Computed values

When TiBrCl (P4/nmm, No. 129) is calculated with LDA, the magnetic moment per atom is 0.7 Bohr magnetons per atom.

When Hg$_{3}$SeTe$_{2}$ (P3m1, No. 156) (-1.2% axial strain in the [0001] direction) is calculated with PBEsol, the strain energy is 0.890 meV/atom and the tension-positive uniaxial stress is -0.651 GPa.